Crystal; Case; Functional; Remark; Initial-state O 1s core-level binding energy shift relative to the O average in the defect-free film [eV]; Initial-state ΔBE(O 1s) vs. the same atom without the defect [eV]
InGaZnO₄ (amorphous, low density, 4.75 g/cm³); "O atom (bonded to 2 In and 1 Ga; to 2 In, 1 Ga and 1 Zn without the defect; 2.93 Å from the defect) at an O vacancy (charge +2; the missing O was bonded to 2 In, 1 Ga and 1 Zn; nearest metals Ga at 2.1 Å, In at 2.2 Å, In at 2.7 Å, Zn at 2.9 Å and Ga at 3.1 Å)"; r2SCAN; "not checked against measurements; a learned potential made the glass; includes a lasting rearrangement of the glass; without the cell's charged background, about 0.2 eV higher per unit of positive charge; with the core hole its sign may differ"; 0.31; -0.17
amorphous 4:1:1 indium-gallium-zinc oxide; "O atom (bonded to 2 In, 1 Ga and 1 Zn; 2.94 Å from the defect) at an O vacancy (charge +2; the missing O was bonded to 2 In, 1 Ga and 1 Zn; nearest metals Ga at 2.3 Å, In at 2.3 Å, In at 2.5 Å, Zn at 2.7 Å and In at 3.6 Å)"; r2SCAN; "not checked against measurements; a learned potential made the glass; includes a lasting rearrangement of the glass; without the cell's charged background, about 0.2 eV higher per unit of positive charge; with the core hole its sign may differ"; 0.45; -0.11